When the reaction Si-CH3 + HF → Si-F + CH4 of one molecule with one Si-CH3 bond in methyl-terminated OSG (SiCOH) with Me/Si ≈ 0.67 (Si27C18O45H54 cell) (TS structure, single representative site, starting from Si-C length 1.83 Å, attacked Si coordination 3 O + 1 C, leaving C coordination 3 H + 1 Si, angles at C of 108, 111 and 113 deg to the bond) is calculated with r²SCAN+rVV10 (remark: the glass is a bond-switching model), the imaginary wavenumber with the rest of the glass held still is 721 cm-1, the distance from the attacked Si to the leaving C is 2.07 Å, the distance from the attacked Si to the molecule's F is 1.93 Å, the distance from the molecule's F to the transferred H is 1.23 Å and the distance from the leaving C to the transferred H is 1.30 Å.
We ran r²SCAN+rVV10 on the reaction Si-O + H2O → Si-OH + H-O of one molecule with one Si-O bond in Na2Si2O5 glass (at one 1.57 Å bond picked for a low transition state, with the attacked Si bonded to 4 O, and the leaving O to 1 Si and 3 Na at angles of 92°, 100° and 147° to the bond, at the transition state) (remark: a learned potential made the glass; other bonds change too; the attacked bond doesn't fully break) and found that its imaginary wavenumber with the rest of the glass held still is 899 cm-1, its distance from the attacked Si to the leaving O is 1.66 Å, its distance from the attacked Si to the molecule's O is 2.02 Å, its distance from the molecule's O to the transferred H is 1.25 Å and its distance from the leaving O to the transferred H is 1.20 Å.
When the reaction Si-O + H2 → Si-H + H-O of one molecule with one Si-O bond in phosphosilicate glass with one P to eight Si (modelled as Si32P4O74) (at one 1.63 Å bond picked for a low product, with the attacked Si bonded to 4 O, and the leaving O to 2 Si at an angle of 156° to the bond, at the transition state) is calculated with r²SCAN+rVV10 (remark: the glass is a bond-switching model), the imaginary wavenumber with the rest of the glass held still is 948 cm-1, the distance from the attacked Si to the leaving O is 1.98 Å, the distance from the attacked Si to the molecule's attacking H is 1.65 Å, the distance from the molecule's attacking H to the transferred H is 1.02 Å and the distance from the leaving O to the transferred H is 1.19 Å.
We ran r²SCAN+rVV10 on the reaction Si-O + H2O → Si-OH + H-O of one molecule with one Si-O bond in Si4O5N2 glass (in the activated complex formed at one typical bond 1.61 Å long, with 3 O and 1 N around the attacked silicon and 2 Si around the outgoing oxygen at 149° to the bond) (remark: a learned potential made the glass) and found that its imaginary wavenumber with the rest of the glass held still is 131 cm-1, its distance from the attacked Si to the leaving O is 1.91 Å, its distance from the attacked Si to the molecule's O is 1.81 Å, its distance from the molecule's O to the transferred H is 1.63 Å and its distance from the leaving O to the transferred H is 1.01 Å.
When the reaction B-N + HF → B-F + H-N of one molecule with one B-N bond in sp²-bonded amorphous BN (at the top of the reaction barrier for one typical 1.46 Å bond, first shell of the attacked B: 3 N, of the leaving N: 3 B at 121° and 129° to the bond) is calculated with r²SCAN+rVV10 (remark: the glass is a bond-switching model), the imaginary wavenumber with the rest of the glass held still is 1024 cm-1, the distance from the attacked B to the leaving N is 1.58 Å, the distance from the attacked B to the molecule's F is 1.76 Å, the distance from the molecule's F to the transferred H is 1.14 Å and the distance from the leaving N to the transferred H is 1.35 Å.
When the reaction Si-N + H2 → Si-H + H-N of one molecule with one Si-N bond in silicon-rich hydrogenated amorphous silicon nitride (SiN:H) with 13% H (modelled as Si52N56H16) (at one 1.79 Å bond picked for a low transition state, with the attacked Si bonded to 2 N and 2 Si, and the leaving N to 3 Si at angles of 112° and 115° to the bond, at the transition state) is calculated with r²SCAN+rVV10 (remark: the glass is a bond-switching model; the attacked bond doesn't fully break), the imaginary wavenumber with the rest of the glass held still is 1333 cm-1, the distance from the attacked Si to the leaving N is 1.93 Å, the distance from the attacked Si to the molecule's attacking H is 1.82 Å, the distance from the molecule's attacking H to the transferred H is 1.06 Å and the distance from the leaving N to the transferred H is 1.28 Å.
We ran r²SCAN+rVV10 on the reaction Si-C + H2O → Si-OH + H-C of one molecule with one Si-C bond in a-SiOCN (11 at.% H, Si40O40N18C10H14 supercell) (at one 1.98 Å bond picked for a low transition state and for a low product, with the attacked Si bonded to 2 O, 1 N and 1 C, and the leaving C to 2 H and 2 Si at angles of 97°, 109° and 140° to the bond, at the transition state) (remark: the glass is a bond-switching model) and found that its imaginary wavenumber with the rest of the glass held still is 322 cm-1, its distance from the attacked Si to the leaving C is 2.47 Å, its distance from the attacked Si to the molecule's O is 1.80 Å, its distance from the molecule's O to the transferred H is 1.02 Å and its distance from the leaving C to the transferred H is 1.88 Å.
We ran r²SCAN+rVV10 on the reaction Al-O + H2S → Al-SH + H-O of one molecule with one Al-O bond in Al2O3 glass (transition structure for attack on a 1.77 Å bond picked for a low-energy TS, target Al 4-fold coordinated by O, leaving O 3-fold by Al at 91° and 138° to the bond) (remark: a learned potential made the glass; other bonds change too; the attacked bond doesn't fully break) and found that its imaginary wavenumber with the rest of the glass held still is 801 cm-1, its distance from the attacked Al to the leaving O is 1.86 Å, its distance from the attacked Al to the molecule's S is 2.58 Å, its distance from the molecule's S to the transferred H is 1.60 Å and its distance from the leaving O to the transferred H is 1.27 Å.